With r2SCAN, we obtain for TaAlB4 in Immm a magnitude of the B quadrupole coupling constant of 0.829 MHz and a highest nuclear quadrupole resonance frequency of boron of 0.422 MHz.
Calculations on LiSrP in No. 194 with r2SCAN yield a magnitude of the Sr quadrupole coupling constant of 12.1 MHz, a highest nuclear quadrupole resonance frequency of strontium of 2.02 MHz, an electric field gradient Vzz at P of 1.36 ×10²¹ V/m² and a P-site field-gradient asymmetry parameter of 0.00.